DFT results

At the HISS level, the tetragonal CuYbSb2(101) surface (No. 129) (film thickness 11.7 Å) (remark: doubtful: it includes the strain energy of another functional's geometry) shows a surface energy of 0.58 J/m².
At the Stillinger-Weber (force field) level, the monoclinic ZnCdSSe(010) surface (No. 6) (film thickness 10.1 Å) shows a surface energy of 0.90 J/m².
According to r²SCAN, the monoclinic Pd5Ti2(001) surface (No. 15) (film thickness 7.1 Å) has a surface energy of 1.83 J/m².
According to GGA-PBEsol, the tetragonal Co2RhIr(100) surface (No. 119) (film thickness 7.2 Å) has a surface energy of 3.02 J/m².
According to LDA (VWN), the orthorhombic Mo2WTa(010) surface (No. 44) (film thickness 9.0 Å) (remark: doubtful: it includes the strain energy of another functional's geometry) has a surface energy of 3.29 J/m².
According to HISS, the (101) surface of MoCuAl4 (P4/mmm) (10.1 Å film) (remark: doubtful: it includes the strain energy of another functional's geometry) has a surface energy of 1.43 J/m².
According to BEEF-vdW, the monoclinic PdZr2Se6(001) surface (No. 12) (film thickness 10.1 Å) (remark: doubtful: it includes the strain energy of another functional's geometry) has a surface energy of 0.62 J/m².
At the GGA-PBEsol level, the monoclinic Hf2Se3(010) surface (No. 11) (film thickness 5.5 Å) shows a surface energy of 0.91 J/m².
At the PET-MAD-S 1.6 (machine-learned potential) level, the (100) surface of MgLaZn2In (I-4m2) (4.4 Å film) shows a surface energy of 1.09 J/m².
According to GGA-PBEsol, the orthorhombic ZrSc2O(100) surface (No. 65) (film thickness 4.8 Å) has a surface energy of 1.32 J/m².
According to GGA-PBEsol, the (110) surface of LiNbOsSn (F-43m) (11.1 Å film) has a surface energy of 2.15 J/m².
At the r²SCAN level, the tetragonal AuIr2Si2(101) surface (No. 139) (film thickness 3.5 Å) shows a surface energy of 1.79 J/m².
At the GGA-PBEsol level, the trirutile Ta2ZnO6(001) surface (film thickness 4.6 Å) shows a surface energy of 2.79 J/m².
According to PET-OMAD-S (machine-learned potential), the (100) surface of Y2CuSe (Cmcm) (7.7 Å film) has a surface energy of 1.12 J/m².
At the HSE level, the orthorhombic InAgS2(100) surface (No. 31) (film thickness 10.3 Å) (remark: doubtful: it includes the strain energy of another functional's geometry) shows a surface energy of 0.26 J/m².
According to r²SCAN, the (001) surface of ZrPtGe (Pnma) (15.3 Å film) has a surface energy of 2.20 J/m².
At the EAM (force field) level, the (110) surface of AgCu9 (Pmmm) (8.3 Å film) shows a surface energy of 1.16 J/m².
According to HSE, the trigonal SnCaTeO6(11-20) surface (No. 149) (film thickness 5.3 Å) has a surface energy of 1.32 J/m².
According to LDA, the (010) surface of Ti3MoIr2 (Cmmm) (13.1 Å film) (remark: doubtful: it includes the strain energy of another functional's geometry) has a surface energy of 2.84 J/m².
According to vdW-DF2, the monoclinic Ag2ThBa2Se5(100) surface (No. 12) (film thickness 12.7 Å) (remark: doubtful: it includes the strain energy of another functional's geometry) has a surface energy of 0.55 J/m².
According to HSE, the (110) surface of CoPt3 (Pmmm) (4.4 Å film) (remark: doubtful: it includes the strain energy of another functional's geometry) has a surface energy of 1.59 J/m².
According to PET-OMat-S (machine-learned potential), the hexagonal GaCo3Sc2(10-10) surface (No. 194) (film thickness 4.3 Å) has a surface energy of 1.69 J/m².
At the r²SCAN level, the orthorhombic W3NbTa2(010) surface (No. 65) (film thickness 6.8 Å) shows a surface energy of 3.08 J/m².
According to HSEsol, the orthorhombic ZnBeS2(010) surface (No. 26) (film thickness 18.8 Å) (remark: doubtful: it includes the strain energy of another functional's geometry) has a surface energy of 0.60 J/m².
According to r²SCAN+SOC, the monoclinic Sn2Ag2Ba3(010) surface (No. 12) (film thickness 4.9 Å) (remark: doubtful: it includes the strain energy of another functional's geometry) has a surface energy of 0.62 J/m².
According to r²SCAN+D3(BJ), the (0001) surface of MgAg3Ga3 (R-3) (10.4 Å film) has a surface energy of 1.21 J/m².
At the r²SCAN level, the tetragonal PbPd2Ce2(100) surface (No. 127) (film thickness 3.9 Å) shows a surface energy of 1.32 J/m².
At the r²SCAN+D4 level, the orthorhombic Cu2Ca3O5(010) surface (No. 71) (film thickness 7.6 Å) shows a surface energy of 1.40 J/m².
According to BEEF-vdW, the monoclinic Cu3SrGe2(100) surface (No. 12) (film thickness 21.3 Å) (remark: doubtful: it includes the strain energy of another functional's geometry) has a surface energy of 0.95 J/m².
At the PET-OMat-S (machine-learned potential) level, the trigonal CoIr(10-11) surface (No. 164) (film thickness 8.8 Å) shows a surface energy of 2.68 J/m².
According to r²SCAN, the (11-20) surface of CoCu5Sn6 (R-3) (3.5 Å film) has a surface energy of 0.82 J/m².
At the r²SCAN+rVV10 level, the tetragonal ZrScGe(001) surface (No. 129) (film thickness 7.5 Å) (remark: doubtful: it includes the strain energy of another functional's geometry) shows a surface energy of 1.16 J/m².